Simulation summary

- tetragonal Y$_4$Au$_3$Zn in P4/mmm, point defect v$_\text{Au}^{0}$ (8-fold site), 32-atom supercell: r²SCAN (remark: doubtful) density of states within about 0.4 eV of the Fermi level 0.591 states/eV per atom
- hexagonal YCo$_3$Cu$_2$ in P6/mmm, point defect v$_\text{Y}^{0}$, 36-atom simulation cell, with respect to the elemental phases: GGA-PBEsol formation energy 4.40 eV
- tetragonal Pd$_3$AgCu$_2$ in P4/mmm, point defect H$_\text{i}^{0}$, 24-atom simulation cell, with respect to the elemental phases: MS-B86bl (remark: doubtful: it includes the strain energy of another functional's geometry) formation energy 0.05 eV
- tetragonal Ta$_2$Mo$_3$ in I4/mmm, point defect v$_\text{Mo}^{0}$ (14-fold site), 25-atom supercell: HSE density of states within about 0.4 eV of the Fermi level 0.561 states/eV per atom
- orthorhombic Ag$_7$Cu in Cmmm, (100) slab, d$_{slab}$ = 7.8 Å: r²SCAN work function 4.20 eV
- rhombohedral InGaZnO$_4$ in R3m, point defect Ca$_\text{Ga}$, 1 out of 7: r²SCAN lattice constant a 3.329 Å, lattice constant c 25.98 Å, mean distance from the doped site to its 5 nearest neighbours 2.202 Å, change in volume per atom 1.955 %
- tetragonal Ba$_2$IrBiN in P4/mmm: r²SCAN lattice constant a 6.168 Å, lattice constant c 3.724 Å
- rhombohedral Ru$_2$Ni$_3$Cu$_2$ in R$\bar{3}$m, point defect Au$_\text{Ni}$ (next to 12 Ni), 16.7% Au doping: GGA-PBEsol lattice constant a 2.619 Å, lattice constant c 43.39 Å, mean distance from the doped site to its 12 nearest neighbours 2.656 Å, change in volume per atom 4.136 %
- monoclinic ThPo$_2$Br$_2$ in C2/m, (001) slab, d$_{slab}$ = 13.5 Å: GGA-PBEsol ionization energy 4.89 eV
- monoclinic ordered In$_{0.2}$Al$_{0.8}$P$_{0.4}$As$_{0.6}$ in Cm, (010) slab, d$_{slab}$ = 6.0 Å: HSE calculated smallest direct gap 1.289 eV
- hexagonal Sc$_4$ZnC$_2$Bi in P$\bar{6}$m2, (11$\bar{2}$0) slab, d$_{slab}$ = 5.0 Å: HSE calculated band gap 0.00 eV
- InSn2Sb in I-42d, (110) surface, 9.3 Å film: r²SCAN surface energy 0.54 J/m2